Computed values

the isolated neutral Zn–Ta diatomic system (lowest electronic state found, head-on collision, by centre-of-mass energy) was studied in scalar-relativistic r2SCAN (remark: not checked against measurements), where its internuclear separation at closest approach for E = 300 eV equals 0.868 Å, its internuclear separation at closest approach for E = 1000 eV equals 0.653 Å and its internuclear separation at closest approach for E = 3000 eV equals 0.4784 Å.
Within PBEsol + Boltzmann transport, Al/Pd-terminated B20 PdAl(100) with a flat, clean surface (cut with its top layer 0.96 Å above the next (Al/Pd) layer, primitive surface cell) (remark: the same calculation in r2SCAN missed its lab check on pure metals; leaves out conduction by topological surface states) is found to have a drift-momentum loss fraction 1 − p on electron scattering (specular = 0) of 0.362, an excess resistivity × film thickness per surface, thick-film limit, mean over current directions of 13.08 μΩ cm nm, a Δρ·t per surface in the large-thickness limit (current along the higher-conductivity of two perpendicular in-plane axes) of 12.88 μΩ cm nm, a per-surface coefficient of the 1/d term in the resistivity of a thick film of thickness d, along the more resistive of two perpendicular in-plane axes of 13.28 μΩ cm nm, a pre-relaxation diffuseness 1 - p of electron scattering (0 if perfectly specular) of 0.345 and a resistivity increase due to surface scattering times film thickness, per surface, for thick films with specularity set to zero of 36.09 μΩ cm nm.
A Ga atom (bonded to 5 O; 3.42 Å from the defect) at an O vacancy (charge +2; the missing O was bonded to 2 In and 1 Ga; nearest metals In at 2.2 Å, In at 2.4 Å, Ga at 2.8 Å, Ga at 3.1 Å and Ga at 3.4 Å) in amorphous In-Ga oxide (In:Ga = 1:1) was studied in r2SCAN (remark: such values missed their lab check; a learned potential made the glass; includes a lasting rearrangement of the glass), where its gallium-71 quadrupolar coupling C_Q equals -18.3 MHz and its quadrupolar asymmetry equals 0.64.
Within harmonic transition-state theory on RPBE//rev-vdW-DF2, the reaction Ru(C2H5)Cp(CO)2* → Ru(cyclo[CCHCHCHCH])(C2H5)(CO)2* + H* on Ru(10-11) is found to have a decadic logarithm of the forward rate coefficient in s⁻¹ at 200 °C of 8.9, a decadic logarithm of the forward rate coefficient in s⁻¹ at 300 °C of 9.5, a decadic logarithm of the forward rate coefficient in s⁻¹ at 400 °C of 10.0 and a log10 of the reaction probability per gas-surface collision at 300 °C of -4.2.
tetragonal (P42/nmc) Hf0.5Zr0.5O2 with Al on 6.25% of the cation sites and compensating vacancies on 1.56% of the O sites (clamped to the polar phase's (111) plane at +3% biaxial strain, in its own lowest orientation, one quasi-random Hf15Zr15Al2O63 cell) was studied in PBEsol (remark: not checked against measurements; the tetragonal cell is distorted, and is tetragonal only on average), where its direction-averaged optical permittivity equals 5.15.
Within PBEsol + harmonic transition-state theory on rescaled r2SCAN geometries and vibrations, fluorine diffusing interstitially in CoAl in No. 221 (under 1 bar each of HF and H2, as if the solution stayed dilute and no compound formed) (remark: not checked against measurements; run without spin, though r2SCAN would give the crystal moments) is found to have a log₁₀ of the permeability Φ (atoms m⁻¹ s⁻¹) at 100 °C of -39.9, a log₁₀ of the permeability Φ (atoms m⁻¹ s⁻¹) at 400 °C of -14.1 and a log₁₀ of the permeability Φ (atoms m⁻¹ s⁻¹) at 800 °C of -2.0.
Within r2SCAN, an O atom (neighbours Ga at 1.87 Å (which has 4 O), Zn at 2.01 Å (4 O), Zn at 2.03 Å (5 O), Zn at 2.36 Å (4 O); 2.66 Å from the defect) at interstitial H (charge 0; as H on metal; nearest metals Zn at 1.6 Å, Zn at 1.7 Å, Ga at 2.6 Å, Zn at 2.7 Å and Zn at 2.9 Å) in a-GaZnO (Ga:Zn = 1:2) (remark: a learned potential made the glass; the structure isn't a minimum in HSE06; this form is never the stable one in HSE06) is found to have a ¹⁷O a_iso of -18.4 MHz, a principal ¹⁷O hyperfine coupling constant of smallest magnitude of -4.6 MHz, an intermediate-magnitude principal value of the ¹⁷O hyperfine tensor of -4.7 MHz and a largest-magnitude principal value of the ¹⁷O hyperfine tensor of -45.8 MHz.
Within DLPNO-CCSD(T)/CBS//B3LYP-D4 plus ωB97M-V/SMD solvation, the process H2O2 + Si(OH)2(OSiH3)2 → Si(OH)2(OOH)(OSiH3) + SiH3(OH) in the aqueous phase (undissociated molecules at 1 mol/L in pure water, no explicit solvent) (remark: checked against only a few measurements) is found to have a reaction Gibbs energy Δ_rG at 25 °C of 32.2 kJ mol⁻¹.
Within optB88-vdW//rev-vdW-DF2, the reaction MoCl2* + H* → MoCl* + HCl* on Mo/N-terminated β-Mo2N(001) (remark: this method puts whole depositions too far uphill) is found to have a reaction energy E_rxn, non-interacting separate adsorbates of 2.30 eV.
Within B3LYP-D4/C-PCM with no outer waters, [Fe(NH3)(OH)(H2O)3]⁺ dissolved in water (trigonal bipyramidal, quintet) is found to have a r(O–H) for the most positive H of 0.971 Å, a zero-point energy (ZPE) of 319.9 kJ mol⁻¹ and a ligancy of Fe of 5.
Gold diffusing interstitially in GaN (path: the lowest for long-range travel within one plane, charge +1) was studied in r2SCAN (remark: not checked against measurements), where its migration energy equals 1.03 eV, its pressure derivative of the migration barrier, dE_m/dP equals 1.2 Å³, its strain derivative of the migration barrier for biaxial strain in the (001) plane (tensile positive) equals -158 meV/%, its (∂E_m/∂ε)_min over orientations, uniaxial stress along [100], tension positive equals -102 meV/% and its largest (most positive) strain coefficient of the migration energy among orientations, under uniaxial tension along [100] equals 42 meV/%.
A substitutional tin atom paired with a substitutional zinc atom in Si (charge -1, spin 1/2, about C3v symmetry, nucleus: Si with 3 Si at 2.34 to 2.35 Å and 1 Sn at 2.53 Å, 2.53 Å from the atom with the most spin, mean of 3 alike) was studied in HSE06 (remark: the isotropic part lacks core polarization), where its smallest-magnitude principal value of the ²⁹Si hyperfine tensor equals 0.34 MHz, its middle principal silicon-29 HFC value by magnitude equals -0.76 MHz and its largest-magnitude principal value of the ²⁹Si hyperfine tensor equals -11.3 MHz.